DFT results

MgCuN (space group P4_2/mmc, #131); r²SCAN (remark: doubtful: the gap is so narrow that the bands may be inverted); effective mass of electrons: 0.10 m_e
LuCuOS (space group Cmme, #67); HSE; effective mass of electrons: 0.60 m_e
KRb3Mg4Bi4 (space group I4mm, #107); GGA-PBEsol; effective mass of electrons: 0.06 m_e
RbLi2Sb (space group R3m, #160); GGA-PBEsol (remark: doubtful: the gap is so narrow that the bands may be inverted); effective mass of electrons: 0.16 m_e
CdHgZnS3 (space group P3m1); r²SCAN; effective mass of electrons: 0.12 m_e
ordered Ba0.25Sr0.75Te (space group P4/mmm, #123); r²SCAN; effective mass of electrons: 0.38 m_e
Na2CuSbS4 (space group I-42m, #121); r²SCAN+SOC; effective mass of electrons: 0.29 m_e
MgY2O4 (space group Imma, #74); r²SCAN+D3(BJ)-ATM; effective mass of electrons: 0.45 m_e
Li2SnSSe2 (space group Imm2, #44); MS0 (remark: doubtful); effective mass of electrons: 0.34 m_e
SrCa5Se6 (space group C2/m, #12); HSE12+SOC (remark: doubtful); effective mass of electrons: 0.37 m_e
GaB3Sb3As (space group Pmm2, #25); GGA-PBEsol (remark: doubtful: the gap is so narrow that the bands may be inverted); effective mass of electrons: 0.26 m_e
ordered RbSe0.75S0.25 (space group P3m1, #156); rev-vdW-DF2; effective mass of electrons: 0.58 m_e
LaLu3Se4F4 (space group Imm2, #44); r²SCAN+D3(BJ)-ATM; effective mass of electrons: 0.38 m_e
hexagonal K3Sb; GGA-PBEsol; effective mass of electrons: 0.11 m_e
Ga3AlSeS5 (space group Cm, #8); r²SCAN; effective mass of electrons: 0.27 m_e
TiPdGe (space group F-43m); r²SCAN; effective mass of electrons: 1.18 m_e
LaSc2In3N6 (space group P3m1, #156); r²SCAN; effective mass of electrons: 0.65 m_e
Al6As5Sb (space group P-4m2); TM (remark: doubtful); effective mass of electrons: 0.31 m_e
K2CdSnCl6 (space group R-3); HISS+SOC; effective mass of electrons: 0.46 m_e
PbGeSi2O8 (space group Immm); DFT-LDA; effective mass of electrons: 0.27 m_e
Zn2PbGeP4 (space group I-4, #82); HSE (remark: doubtful); effective mass of electrons: 0.34 m_e
CaC4S4 (space group I4_1/amd, #141); r²SCAN+D3(BJ) (remark: doubtful); effective mass of electrons: 0.93 m_e
Mg3Zn4Te7 (space group R3m, #160); TASK; effective mass of electrons: 0.19 m_e
MgTiF6 (space group Fm-3m, #225); mBEEF (remark: doubtful); effective mass of electrons: 6.64 m_e
GeGa2O4 (space group Ama2, #40); GGA-PBEsol (remark: doubtful); effective mass of electrons: 1.02 m_e
LaHBr2 (space group R3m); TASK; effective mass of electrons: 4.81 m_e
K2CaZnSTe2 (space group Cm, #8); GGA-PBEsol; effective mass of electrons: 0.25 m_e
KNa2POS3 (space group Cm, #8); r²SCAN+D3(BJ)-ATM (remark: doubtful); effective mass of electrons: 1.57 m_e
ordered MgS0.8Te0.2 (space group R3m, #160); PBEsol+D3(BJ); effective mass of electrons: 0.24 m_e
Tl2NiBr5 (space group I4mm, #107); HSE; effective mass of electrons: 0.92 m_e
CsTaAs2 (space group I-42d, #122); rSCAN (remark: doubtful: the gap is so narrow that the bands may be inverted); effective mass of electrons: 0.34 m_e
KNa2PO4 (space group I-42m, #121); GGA-PBEsol; effective mass of electrons: 0.48 m_e